Calculated properties

1. Re<sub>2</sub>WS<sub>6</sub> (space group P-6m2): BEEF-vdW density of states within about 0.2 eV of the Fermi level 0.699 states/eV per atom
2. SnPdCaGe (space group R3m), in the unit cell of CaPdGaGe: DFT (r2SCAN) density of states within about 0.2 eV of the Fermi level 0.376 states/eV per atom, mean Fermi velocity 5.882 10⁵ m/s
3. In2AlPAs2 (space group P-3m1): BEEF-vdW density of states within about 0.2 eV of the Fermi level 0.532 states/eV per atom
4. MoSnSSe<sub>3</sub> (space group Pm): rVV10 density of states within about 0.2 eV of the Fermi level 0.387 states/eV per atom
5. Mg4IrPtIn2 (space group P-6m2): optB88-vdW density of states within about 0.2 eV of the Fermi level 0.515 states/eV per atom
6. Ca2Cu3AlGa4 (space group P-4m2): DFT (PBEsol) density of states within about 0.2 eV of the Fermi level 0.382 states/eV per atom
7. Si<sub>2</sub>C<sub>3</sub> (space group Imma), ε<sub>biax</sub> = +2.4% in the (010) plane: r2SCAN+D3(BJ) (remark: doubtful: the k-mesh, or the interpolation on it, may be too coarse) density of states within about 0.2 eV of the Fermi level 0.214 states/eV per atom
8. Mn<sub>2</sub>Ti<sub>7</sub> (space group C2/m): vdW-DF-C09 density of states within about 0.2 eV of the Fermi level 1.046 states/eV per atom
9. AlScSi<sub>2</sub> (space group P-3m1): DFT (r2SCAN) density of states within about 0.2 eV of the Fermi level 0.258 states/eV per atom
10. Ag<sub>5</sub>Sc (space group C2/m), ε<sub>biax</sub> = +2% in the (010) plane: DFT (r2SCAN) density of states within about 0.2 eV of the Fermi level 0.456 states/eV per atom, mean in-plane stress, positive in tension 0.829 GPa
11. Co3Ni2 (space group P4/mmm), +2.25% biaxial strain in the (110) plane: vdW-DF-cx density of states within about 0.2 eV of the Fermi level 1.130 states/eV per atom, spin polarisation near the Fermi level -73.08 %, largest spin moment on one atom 1.683 μB
12. GaZnLa (space group Ima2): rMS-RPBEl density of states within about 0.2 eV of the Fermi level 0.459 states/eV per atom
13. VFe (space group P4/mmm): DFT (r2SCAN) (remark: doubtful) density of states within about 0.2 eV of the Fermi level 0.772 states/eV per atom, mean Fermi velocity 4.358 10⁵ m/s, spin polarisation near the Fermi level 1.90 %, largest spin moment on one atom 2.470 μB [measured: VFe (Pm-3m): ordered moment 0.9 μB (for Fe, ordered alloy, sublattice average, slight atomic disorder, neutron diffraction)]
14. Lu<sub>4</sub>CGa<sub>2</sub> (space group I4/mmm): DFT (r2SCAN) density of states within about 0.2 eV of the Fermi level 0.302 states/eV per atom, shear modulus (Hill average) 27.16 GPa, Young's modulus (Hill average) 72.87 GPa, elastic constant C11 177.0 GPa, elastic constant C12 7.67 GPa, elastic constant C13 50.96 GPa
15. ZnAu<sub>6</sub> (space group R-3), 5 GPa: DFT (r2SCAN) density of states within about 0.2 eV of the Fermi level 0.264 states/eV per atom
16. Hf2Rh (space group I4/mmm): BEEF-vdW density of states within about 0.2 eV of the Fermi level 0.755 states/eV per atom, mean Fermi velocity 3.613 10⁵ m/s
17. InAg<sub>2</sub>Ni<sub>3</sub> (space group C2), 20 GPa: WC density of states within about 0.2 eV of the Fermi level 0.684 states/eV per atom
18. BiIn<sub>2</sub>Cu (space group R3m): PBEsol+D3(BJ) density of states within about 0.2 eV of the Fermi level 0.445 states/eV per atom, mean Fermi velocity 8.968 10⁵ m/s
19. antiperovskite InSc<sub>3</sub>N (space group Pm-3m): LAK density of states within about 0.2 eV of the Fermi level 0.488 states/eV per atom
20. Pb<sub>2</sub>AuSrGe (space group I4mm): DFT (PBEsol) density of states within about 0.2 eV of the Fermi level 0.401 states/eV per atom
21. Pd<sub>7</sub>Ta (space group I4/mmm): DFT (r2SCAN) density of states within about 0.2 eV of the Fermi level 0.407 states/eV per atom
22. Ge<sub>2</sub>Si<sub>2</sub>C (space group Imm2), ε<sub>biax</sub> = -3.6% in the (100) plane: WC density of states within about 0.2 eV of the Fermi level 0.081 states/eV per atom
23. AlV<sub>2</sub>C MAX phase (space group P6<sub>3</sub>/mmc), +2.25% biaxial strain in (10-10), no Poisson relaxation: vdW-DF3-opt1 density of states within about 0.2 eV of the Fermi level 0.606 states/eV per atom
24. Ni<sub>3</sub>PtFe<sub>2</sub>Co<sub>2</sub> (space group I4mm): DFT (PBEsol) density of states within about 0.2 eV of the Fermi level 0.880 states/eV per atom, spin polarisation near the Fermi level -66.03 %, shear modulus (Hill average) 110.9 GPa, Young's modulus (Hill average) 286.6 GPa, elastic constant C11 309.7 GPa, elastic constant C12 200.1 GPa
25. SrNi2Pb2 (space group I4/mmm): r2SCAN+rVV10 density of states within about 0.2 eV of the Fermi level 0.614 states/eV per atom
26. Co6SiGe3 (space group Cm), -1.2% uniaxial strain along [001]: DFT (PBEsol) density of states within about 0.2 eV of the Fermi level 0.449 states/eV per atom, energy relative to the unstrained cell 1.346 meV/atom, uniaxial stress, positive in tension -2.949 GPa
27. RhCoNi2Ag2 (space group Cm): HISS density of states within about 0.2 eV of the Fermi level 0.274 states/eV per atom, spin polarisation near the Fermi level -14.44 %, largest spin moment on one atom 2.047 μB
28. ZnPt<sub>3</sub>La<sub>2</sub>Sb<sub>4</sub> (space group P-4m2): DFT (r2SCAN) density of states within about 0.2 eV of the Fermi level 0.249 states/eV per atom
29. Ba2CuCd4Al3 (space group P-4m2): DFT (PBEsol) density of states within about 0.2 eV of the Fermi level 0.485 states/eV per atom
30. MoRu5 (space group Cmmm): DFT (r2SCAN) density of states within about 0.2 eV of the Fermi level 1.039 states/eV per atom
31. Lu2AsTe (space group P63/mmc): HSE12 density of states within about 0.2 eV of the Fermi level 0.338 states/eV per atom
32. CdIn<sub>6</sub>Ca<sub>2</sub> (space group P-3m1): DFT (PBEsol) density of states within about 0.2 eV of the Fermi level 0.390 states/eV per atom